Migration of the oxygen interstitial in orthorhombic zirconium disilicide (ZrSi₂) (Cmcm) (in the fastest direction, along [100], under 1 bar each of H2O and H2, as if the solution stayed dilute and no compound formed) was studied in RPBE + harmonic transition-state theory on rescaled r2SCAN geometries and vibrations (remark: not checked against measurements; an unconverged hop may be higher), where its log₁₀ of the permeability Φ (atoms m⁻¹ s⁻¹) at 100 °C equals -6.7, its log₁₀ of the permeability Φ (atoms m⁻¹ s⁻¹) at 400 °C equals 5.3 and its log₁₀ of the permeability Φ (atoms m⁻¹ s⁻¹) at 800 °C equals 11.1.
Migration of the bromine interstitial in cubic trinickel silicide (Ni₃Si) (Pm-3m) (at rest Br takes a site of Si and pushes that atom out, under 1 bar of Br2, as if the solution stayed dilute and no compound formed) was studied in r2SCAN+rVV10 + harmonic transition-state theory on rescaled r2SCAN geometries and vibrations (remark: not checked against measurements; the small cell strains the interstitial, raising its energy; the small cell strains the saddle, raising its energy; one saddle of the network is mostly a move of host atoms, with an assumed prefactor; reaching this path from the most stable site may cost more), where its log₁₀ of the permeability Φ (atoms m⁻¹ s⁻¹) at 100 °C equals -97.4, its log₁₀ of the permeability Φ (atoms m⁻¹ s⁻¹) at 400 °C equals -46.2 and its log₁₀ of the permeability Φ (atoms m⁻¹ s⁻¹) at 800 °C equals -22.4.
Migration of the phosphorus interstitial in orthorhombic nickel monosilicide (NiSi) (Pnma) (at rest P takes a site of Si and pushes that atom out, in the fastest direction, along [010], under 1 bar each of PH3 and H2, as if the solution stayed dilute and no compound formed) was studied in PBEsol + harmonic transition-state theory on rescaled r2SCAN geometries and vibrations (remark: not checked against measurements; the lowest interstitial has a host atom off its site, which may take a high barrier to reach; in the undisturbed crystal it would dissolve less, bind to vacancies much more strongly and perhaps move faster; one saddle of the network is mostly a move of host atoms, with an assumed prefactor; reaching this path from the most stable site may cost more), where its log₁₀ of the permeability Φ (atoms m⁻¹ s⁻¹) at 100 °C equals -29.8, its log₁₀ of the permeability Φ (atoms m⁻¹ s⁻¹) at 400 °C equals -6.5 and its log₁₀ of the permeability Φ (atoms m⁻¹ s⁻¹) at 800 °C equals 4.4.
Within RPBE + harmonic transition-state theory on rescaled r2SCAN geometries and vibrations, migration of the iodine interstitial in cubic palladium (Pd) (Fm-3m) (under 1 bar of I2, as if the solution stayed dilute and no compound formed) (remark: not checked against measurements; run without spin, though r2SCAN would give the crystal moments; the small cell strains the interstitial, raising its energy; the small cell strains the saddle, raising its energy; one saddle of the network is mostly a move of host atoms, with an assumed prefactor) is found to have a log₁₀ of the permeability Φ (atoms m⁻¹ s⁻¹) at 100 °C of -44.7, a log₁₀ of the permeability Φ (atoms m⁻¹ s⁻¹) at 400 °C of -16.5 and a log₁₀ of the permeability Φ (atoms m⁻¹ s⁻¹) at 800 °C of -3.4.
Within r2SCAN + harmonic transition-state theory, migration of the helium interstitial in trigonal ditantalum nitride (Ta₂N) (P-31m) (in the fastest direction, within the (001) plane, under 1 bar of He, as if the solution stayed dilute and no compound formed) (remark: not checked against measurements; reaching this path from the most stable site may cost more) is found to have a log₁₀ of the permeability Φ (atoms m⁻¹ s⁻¹) at 100 °C of -52.5, a log₁₀ of the permeability Φ (atoms m⁻¹ s⁻¹) at 400 °C of -21.9 and a log₁₀ of the permeability Φ (atoms m⁻¹ s⁻¹) at 800 °C of -7.8.
Within r2SCAN+rVV10 + harmonic transition-state theory on rescaled r2SCAN geometries and vibrations, migration of the oxygen interstitial in hexagonal tungsten carbide (WC) (P-6m2) (in the fastest direction, nearly isotropic, under 1 bar of O2, as if the solution stayed dilute and no compound formed) (remark: not checked against measurements; a lower path may have been missed) is found to have a log₁₀ of the permeability Φ (atoms m⁻¹ s⁻¹) at 100 °C of -47.4, a log₁₀ of the permeability Φ (atoms m⁻¹ s⁻¹) at 400 °C of -18.2 and a log₁₀ of the permeability Φ (atoms m⁻¹ s⁻¹) at 800 °C of -4.6.
C migration by the interstitial mechanism in RuO2 (P42/mnm) (in the fastest direction, along [001], under 1 bar each of CH4 and H2, as if the solution stayed dilute and no compound formed) was studied in r2SCAN + harmonic transition-state theory (remark: not checked against measurements; run without spin, though r2SCAN would give the crystal moments; one hop wasn't confirmed by a DFT saddle, so a barrier may be higher), where its log₁₀ of the permeability Φ (atoms m⁻¹ s⁻¹) at 100 °C equals -34.9, its log₁₀ of the permeability Φ (atoms m⁻¹ s⁻¹) at 400 °C equals -7.3 and its log₁₀ of the permeability Φ (atoms m⁻¹ s⁻¹) at 800 °C equals 5.7.
Within r2SCAN + harmonic transition-state theory, migration of the carbon interstitial in trigonal divanadium nitride (V₂N) (P-31m) (on the way C takes a site of N and pushes that atom out, in the fastest direction, along [001], under 1 bar each of CH4 and H2, as if the solution stayed dilute and no compound formed) (remark: not checked against measurements; the lowest interstitial has a host atom off its site, which may take a high barrier to reach; in the undisturbed crystal it would dissolve less, bind to vacancies more strongly and perhaps move faster; one saddle of the network is mostly a move of host atoms, with an assumed prefactor; beyond the dilute limit, so only a formal value) is found to have a log₁₀ of the permeability Φ (atoms m⁻¹ s⁻¹) at 400 °C of 1.7 and a log₁₀ of the permeability Φ (atoms m⁻¹ s⁻¹) at 800 °C of 11.6.
Within PBEsol + harmonic transition-state theory on rescaled r2SCAN geometries and vibrations, migration of the boron interstitial in cubic hafnium monocarbide (HfC) (Fm-3m) (under 1 bar each of B2H6 and H2, as if the solution stayed dilute and no compound formed) (remark: not checked against measurements) is found to have a log₁₀ of the permeability Φ (atoms m⁻¹ s⁻¹) at 100 °C of -19.2, a log₁₀ of the permeability Φ (atoms m⁻¹ s⁻¹) at 400 °C of 1.7 and a log₁₀ of the permeability Φ (atoms m⁻¹ s⁻¹) at 800 °C of 11.4.
Within RPBE + harmonic transition-state theory on rescaled r2SCAN geometries and vibrations, F migration by the interstitial mechanism in MoP (P-6m2) (in the fastest direction, along [001], under 1 bar each of HF and H2, as if the solution stayed dilute and no compound formed) (remark: not checked against measurements) is found to have a log₁₀ of the permeability Φ (atoms m⁻¹ s⁻¹) at 100 °C of -65.7, a log₁₀ of the permeability Φ (atoms m⁻¹ s⁻¹) at 400 °C of -28.3 and a log₁₀ of the permeability Φ (atoms m⁻¹ s⁻¹) at 800 °C of -10.9.
F migration by the interstitial mechanism in Hf (P63/mmc) (in the fastest direction, nearly isotropic, under 1 bar each of HF and H2, as if the solution stayed dilute and no compound formed) was studied in r2SCAN + harmonic transition-state theory (remark: not checked against measurements; beyond the dilute limit, so only a formal value), where its log₁₀ of the permeability Φ (atoms m⁻¹ s⁻¹) at 100 °C equals 13.4, its log₁₀ of the permeability Φ (atoms m⁻¹ s⁻¹) at 400 °C equals 15.4 and its log₁₀ of the permeability Φ (atoms m⁻¹ s⁻¹) at 800 °C equals 16.4.
Migration of the fluorine interstitial in trigonal tungsten semicarbide (W₂C) (P-31m) (in the fastest direction, within the (001) plane, under 1 bar each of HF and H2, as if the solution stayed dilute and no compound formed) was studied in PBEsol + harmonic transition-state theory on rescaled r2SCAN geometries and vibrations (remark: not checked against measurements; reaching this path from the most stable site may cost more), where its log₁₀ of the permeability Φ (atoms m⁻¹ s⁻¹) at 100 °C equals -39.2, its log₁₀ of the permeability Φ (atoms m⁻¹ s⁻¹) at 400 °C equals -13.9 and its log₁₀ of the permeability Φ (atoms m⁻¹ s⁻¹) at 800 °C equals -2.0.
Within r2SCAN + harmonic transition-state theory, migration of the nitrogen interstitial in hexagonal vanadium aluminum carbide (V₂AlC) (P6₃/mmc) (in the fastest direction, within the (001) plane, under 1 bar of N2, as if the solution stayed dilute and no compound formed) (remark: not checked against measurements; one saddle of the network is mostly a move of host atoms, with an assumed prefactor; beyond the dilute limit, so only a formal value) is found to have a log₁₀ of the permeability Φ (atoms m⁻¹ s⁻¹) at 100 °C of 0.9, a log₁₀ of the permeability Φ (atoms m⁻¹ s⁻¹) at 400 °C of 8.4 and a log₁₀ of the permeability Φ (atoms m⁻¹ s⁻¹) at 800 °C of 12.0.
Migration of the sulfur interstitial in cubic titanium monocarbide (TiC) (Fm-3m) (at rest S takes a site of C and pushes that atom out, under 1 bar each of H2S and H2, as if the solution stayed dilute and no compound formed) was studied in r2SCAN + harmonic transition-state theory (remark: not checked against measurements; the lowest interstitial has a host atom off its site, which may take a high barrier to reach; in the undisturbed crystal it would dissolve less, bind to vacancies much more strongly and perhaps move faster; a lower path may have been missed; reaching this path from the most stable site may cost more), where its log₁₀ of the permeability Φ (atoms m⁻¹ s⁻¹) at 100 °C equals -100.2, its log₁₀ of the permeability Φ (atoms m⁻¹ s⁻¹) at 400 °C equals -46.7 and its log₁₀ of the permeability Φ (atoms m⁻¹ s⁻¹) at 800 °C equals -21.8.
F migration by the interstitial mechanism in Nb2N (P-31m) (in the fastest direction, within the (001) plane, under 1 bar each of HF and H2, as if the solution stayed dilute and no compound formed) was studied in PBEsol + harmonic transition-state theory on rescaled r2SCAN geometries and vibrations (remark: not checked against measurements; one hop wasn't confirmed by a DFT saddle, so a barrier may be higher), where its log₁₀ of the permeability Φ (atoms m⁻¹ s⁻¹) at 100 °C equals -22.6, its log₁₀ of the permeability Φ (atoms m⁻¹ s⁻¹) at 400 °C equals -4.9 and its log₁₀ of the permeability Φ (atoms m⁻¹ s⁻¹) at 800 °C equals 3.4.
Within r2SCAN + harmonic transition-state theory, migration of the boron interstitial in cubic zirconium monocarbide (ZrC) (Fm-3m) (under 1 bar each of B2H6 and H2, as if the solution stayed dilute and no compound formed) (remark: not checked against measurements) is found to have a log₁₀ of the permeability Φ (atoms m⁻¹ s⁻¹) at 100 °C of -11.2, a log₁₀ of the permeability Φ (atoms m⁻¹ s⁻¹) at 400 °C of 6.1 and a log₁₀ of the permeability Φ (atoms m⁻¹ s⁻¹) at 800 °C of 14.2.